DFT results

ωB97M-V/SMD//B3LYP-D4 run on the aqueous cleavage of the Si-H bond of Si(SiH3)3-H (a cluster model of silicon) by OH⁻, 1 further explicit water, etchant at 1 mol/L, associative path (remark: this method missed its lab check; with so few waters the barrier may be far off) finished: largest free energy barrier at 25 °C measured from the reactants or any preceding minimum = 49.8 kJ mol⁻¹, decadic logarithm of the Eyring–Polanyi rate per bond in s⁻¹ at 25 °C with etchant at 1 mol dm⁻³ = 4.1, log10 of the dilute-limit bimolecular TST rate constant per bond in M⁻¹ s⁻¹ at 25 °C = 4.1
LC-ωPBE-D3(BJ)/SMD//B3LYP-D4 run on aqueous cleavage of the Si-O bond of Si(C(CH3)3)(CH3)2-OSiH3 (a cluster model of a silylated oxide or low-k film) by F⁻, microsolvated by 3 extra waters, 1 mol/L etchant, direct reaction without forming an adduct, not the most favorable path found (remark: this method missed its lab check) finished: largest free energy barrier at 25 °C measured from the reactants or any preceding minimum = 123.6 kJ mol⁻¹
ωB97M-V/SMD//B3LYP-D4 run on aqueous Si–H hydrolysis on silicon with NH3 as promoter (cluster model: Si(SiH3)(OH)2-H), 3 extra explicit H2O, [etchant] = 1 M, associative pathway (remark: this method missed its lab check) finished: largest free energy barrier at 25 °C measured from the reactants or any preceding minimum = 69.2 kJ mol⁻¹, decadic logarithm of the Eyring–Polanyi rate per bond in s⁻¹ at 25 °C with etchant at 1 mol dm⁻³ = 0.7, log10 of the dilute-limit bimolecular TST rate constant per bond in M⁻¹ s⁻¹ at 25 °C = 0.7
ωB97M-V/SMD//B3LYP-D4 run on Si-O bond rupture in the Si(CF3)(OH)2-OSiH3 model cluster by acid hydrolysis with H3O⁺(aq), representing a low-k film or a silane monolayer, 3 added explicit waters, c(etchant) = 1 mol/L, associative path instead of the lowest path located (remark: this method missed its lab check; probably too high, as the hydronium must stay beside the bond) finished: largest free energy barrier at 25 °C measured from the reactants or any preceding minimum = 83.0 kJ mol⁻¹
ωB97M-V/SMD//B3LYP-D4 run on the aqueous cleavage of the Sn-O bond of Sn(OH)F2-OSn(OH)3 (a cluster model of SnO2) by acid hydrolysis with H3O⁺, 3 further explicit waters, etchant at 1 mol/L, hydrolysis (remark: this method missed its lab check; the metal has fewer neighbors than in many solids, so may react far more easily than its film; the metal may hold too few waters; ωB97M-V's barriers on metals are below measured ones; forms with a further bridge, which can be much lower, were left out) finished: largest free energy barrier at 25 °C measured from the reactants or any preceding minimum = 62.5 kJ mol⁻¹, decadic logarithm of the Eyring–Polanyi rate per bond in s⁻¹ at 25 °C with etchant at 1 mol dm⁻³ = 1.9
PBE0-D3(BJ)/SMD//B3LYP-D4 run on the aqueous cleavage of the Si-C bond of Si(OH)F2-CH3 (a cluster model of a low-k organosilicate) by two HF, 3 further explicit waters, etchant at 1 mol/L, its parts already together, a second alternative to the lowest path found, associative path (remark: this method missed its lab check) finished: largest free energy barrier at 25 °C measured from the reactants or any preceding minimum = 147.5 kJ mol⁻¹
PBE0-D3(BJ)/SMD//B3LYP-D4 run on Ge wet-etch step modeled by Ge-Ge cleavage of the Ge(GeH3)(OH)2-GeH3 cluster with F⁻(aq), microsolvated by 6 extra waters, 1 mol/L etchant, direct reaction without forming an adduct, not the most favorable path found (remark: this method missed its lab check; ωB97M-V's barriers for Ge and SiGe are far above those from measured etch rates) finished: largest free energy barrier at 25 °C measured from the reactants or any preceding minimum = 110.6 kJ mol⁻¹
PBE0-D3(BJ)/SMD//B3LYP-D4 run on Si-Br bond cleavage in Si(SiH3)3-Br (cluster model of halogen-etched Si) by aqueous HF2⁻, no further explicit waters, etchant at 1 mol/L, associative path (remark: this method missed its lab check; rough, as its top isn't a saddle; with so few waters the barrier may be far off) finished: largest free energy barrier at 25 °C measured from the reactants or any preceding minimum = 31.1 kJ mol⁻¹, decadic logarithm of the Eyring–Polanyi rate per bond in s⁻¹ at 25 °C with etchant at 1 mol dm⁻³ = 7.3
ωB97M-V/SMD//B3LYP-D4 run on Si-Si bond cleavage in Si(OH)3-SiH2SiH3 (a cluster model of silicon) by HF2⁻ in aqueous solution, 3 added explicit waters, c(etchant) = 1 mol/L, associative path instead of the lowest path located (remark: this method missed its lab check) finished: largest free energy barrier at 25 °C measured from the reactants or any preceding minimum = 51.3 kJ mol⁻¹
ωB97M-V/C-PCM//B3LYP-D4 run on solution-phase Si-Si bond oxidation of Si(SiH3)2F-SiH3 (Si cluster model, oxidizer: H2SO5, solvent: water), 3 additional explicit water molecules, 1 M preassociated etchant, stepwise oxidation (remark: this method missed its lab check) finished: largest free energy barrier at 25 °C measured from the reactants or any preceding minimum = 125.0 kJ mol⁻¹, log10 of the per-bond transition state theory rate in s⁻¹ at 25 °C with 1 M preformed etchant complex = -9.1
LC-ωPBE-D3(BJ)/SMD//B3LYP-D4 run on aqueous oxidation of the Si-P bond of SiH2(OH)-PH2 (a cluster model of phosphorus-doped silicon) by peracetic acid with HF, cluster + 3 explicit waters, 1 mol dm⁻³ etchant as a preassociated complex, competing non-lowest path, multistep oxidation (remark: this method missed its lab check; the vibrations don't confirm a saddle) finished: largest free energy barrier at 25 °C measured from the reactants or any preceding minimum = 105.5 kJ mol⁻¹
ωB97M-V/SMD//B3LYP-D4 run on water attack facilitated by NH3(aq) on the SiN_x model cluster Si(NH2)F2-NHSiH3 with rupture of the Si–N bond, 3 extra explicit H2O, [etchant] = 1 M, associative pathway (remark: this method missed its lab check; ωB97M-V's Si-N barriers are far below those from measured etch rates) finished: largest free energy barrier at 25 °C measured from the reactants or any preceding minimum = 41.3 kJ mol⁻¹, decadic logarithm of the Eyring–Polanyi rate per bond in s⁻¹ at 25 °C with etchant at 1 mol dm⁻³ = 5.6, log10 of the dilute-limit bimolecular TST rate constant per bond in M⁻¹ s⁻¹ at 25 °C = 5.6
ωB97M-V/SMD//B3LYP-D4 run on cleavage of the Si–N bond in the cluster model Si(SiH3)3–NHSiH3 of silicon-rich nitride by HF in water, 3 extra explicit H2O, [etchant] = 1 M, associative pathway (remark: this method missed its lab check; ωB97M-V's Si-N barriers are far below those from measured etch rates) finished: largest free energy barrier at 25 °C measured from the reactants or any preceding minimum = 56.9 kJ mol⁻¹, decadic logarithm of the Eyring–Polanyi rate per bond in s⁻¹ at 25 °C with etchant at 1 mol dm⁻³ = 2.8, log10 of the dilute-limit bimolecular TST rate constant per bond in M⁻¹ s⁻¹ at 25 °C = 2.8
ωB97M-V/SMD//B3LYP-D4 run on hydrolytic cleavage of the germanium–oxygen bond of the SiGe model compound Ge(SiH3)3-OH by H2O in an aqueous medium, competing associative path, not the lowest found, 3 extra explicit waters, pure water (remark: this method missed its lab check) finished: largest free energy barrier at 25 °C measured from the reactants or any preceding minimum = 109.6 kJ mol⁻¹
LC-ωPBE-D3(BJ)/SMD//B3LYP-D4 run on aqueous etching reaction in which HF acts with HCl to split the Si–N bond of Si(NHSiH3)2(NH2)-NHSiH3 (a model cluster for Si3N4), 1 M pre-complexed etchant, +3 explicit H2O, associative route (remark: this method missed its lab check; ωB97M-V's Si-N barriers are far below those from measured etch rates) finished: largest free energy barrier at 25 °C measured from the reactants or any preceding minimum = 27.5 kJ mol⁻¹, log10 of the per-bond transition state theory rate in s⁻¹ at 25 °C with 1 M preformed etchant complex = 8.0
ωB97M-V/C-PCM//B3LYP-D4 run on the aqueous oxidation of the Si-H bond of SiH(OH)2-H by H2O2, 3 further explicit waters, etchant at 1 mol/L, a second alternative to the lowest path found, multistep oxidation (remark: this method missed its lab check; probably too high, as this functional overestimates saddles with a long O-O bond) finished: largest free energy barrier at 25 °C measured from the reactants or any preceding minimum = 132.7 kJ mol⁻¹
ωB97M-V/C-PCM//B3LYP-D4 run on aqueous Si–Ge oxidation reaction between H2O2 and the SiH(OH)2–GeH3 molecular cluster model of SiGe, 3 additional explicit water molecules, 1 M etchant, stepwise oxidation, alternative to the lowest pathway found (remark: this method missed its lab check; ωB97M-V's barriers for Ge and SiGe are far above those from measured etch rates) finished: largest free energy barrier at 25 °C measured from the reactants or any preceding minimum = 101.8 kJ mol⁻¹
PBE0-D3(BJ)/SMD//B3LYP-D4 run on water attack on Si(OH)3-F with Si–F bond rupture in aqueous media, associative mechanism, in pure water, 2 extra water molecules treated explicitly (remark: this method missed its lab check) finished: largest free energy barrier at 25 °C measured from the reactants or any preceding minimum = 74.9 kJ mol⁻¹, log10 of the per-bond transition state theory rate in s⁻¹ at 25 °C in pure H2O = -0.3
ωB97M-V/SMD//B3LYP-D4 run on aqueous Ta-O scission with F⁻ as the etching species (TaO(OH)2-OTaO(OH)2 cluster for Ta2O5), plus 4 explicit H2O, etchant conc. 1 M, route beginning with attachment of the incoming group to the metal (remark: this method missed its lab check; the metal has fewer neighbors than in many solids, so may react far more easily than its film; the metal may hold too few waters; ωB97M-V's barriers on metals are below measured ones; forms with a further bridge, which can be much lower, were left out) finished: largest free energy barrier at 25 °C measured from the reactants or any preceding minimum = 58.7 kJ mol⁻¹, decadic logarithm of the Eyring–Polanyi rate per bond in s⁻¹ at 25 °C with etchant at 1 mol dm⁻³ = 2.5
PBE0-D3(BJ)/SMD//B3LYP-D4 run on reaction of H2O2 with ScCl2(H2O)–OSc(OH)2(H2O) (model compound for Sc2O3) in water that cleaves the Sc–O linkage but not the reagent's O–O bond, plus 3 explicit H2O, etchant conc. 1 M, route beginning with attachment of the incoming group to the metal (remark: this method missed its lab check; the metal has fewer neighbors than in many solids, so may react far more easily than its film; the metal may hold too few waters; ωB97M-V's barriers on metals are below measured ones; forms with a further bridge, which can be much lower, were left out) finished: largest free energy barrier at 25 °C measured from the reactants or any preceding minimum = 48.8 kJ mol⁻¹, decadic logarithm of the Eyring–Polanyi rate per bond in s⁻¹ at 25 °C with etchant at 1 mol dm⁻³ = 4.2
ωB97M-V/C-PCM//B3LYP-D4 run on aqueous-phase H2O2/HCl oxidation of the Si–Si bond in a SiHF2-SiH3 cluster representing silicon, 3 additional explicit waters, 1 M preassociated etchant, alternative (not the lowest) path, one-step oxidation (remark: this method missed its lab check) finished: largest free energy barrier at 25 °C measured from the reactants or any preceding minimum = 90.8 kJ mol⁻¹
PBE0-D3(BJ)/SMD//B3LYP-D4 run on water-induced Ge–Ge bond scission in the Ge(GeH3)(OH)2-GeH3 cluster model of germanium in aqueous solution, no explicit water beyond the model, etchant concentration 1 mol·L⁻¹, direct mechanism, no adduct formed (remark: this method missed its lab check; ωB97M-V's barriers for Ge and SiGe are far above those from measured etch rates) finished: largest free energy barrier at 25 °C measured from the reactants or any preceding minimum = 163.3 kJ mol⁻¹, log10 of the per-bond transition state theory rate in s⁻¹ at 25 °C in pure H2O = -15.8
LC-ωPBE-D3(BJ)/SMD//B3LYP-D4 run on oxidation of the Si-Ge bond in the SiGe cluster model SiF3-Ge(SiH3)3 by aqueous peracetic acid, 3 additional explicit water molecules, 1 M etchant, stepwise oxidation, alternative to the lowest pathway found (remark: this method missed its lab check; ωB97M-V's barriers for Ge and SiGe are far above those from measured etch rates) finished: largest free energy barrier at 25 °C measured from the reactants or any preceding minimum = 64.9 kJ mol⁻¹
PBE0-D3(BJ)/SMD//B3LYP-D4 run on peracetic acid (PAA) oxidation of the Si–Si bond of the Si model cluster Si(OH)3–SiH2OH in aqueous solution, with 3 extra water molecules treated explicitly, 1 mol L⁻¹ etchant, oxidation via a multistep mechanism (remark: this method missed its lab check; a lower path may exist) finished: largest free energy barrier at 25 °C measured from the reactants or any preceding minimum = 73.6 kJ mol⁻¹, decadic logarithm of the Eyring–Polanyi rate per bond in s⁻¹ at 25 °C with etchant at 1 mol dm⁻³ = -0.1